amorphous SiO2 slab bearing 4.1 OH per square nanometer of surface, band of the Si-O stretch of OH bonded to Si (the lower in wavenumber of 2 such; one mode per cell) at the reacting site before the step O-H* + O-Ru(EtCp)* → (O)2Ru* + EtCpH (earlier: Ru(EtCp)(dmpd) binds at O-H and loses dmpd as Hdmpd; dmpd = 2,4-dimethylpentadienyl), simulation cell of 1.5 nm² / r2SCAN+rVV10 (remark: one small patch, and a learned potential made the glass) / average length of the bonds undergoing the stretching vibration 1.638 Å / bond-projected interatomic force constant in Cartesian coordinates 24.6 eV/Å²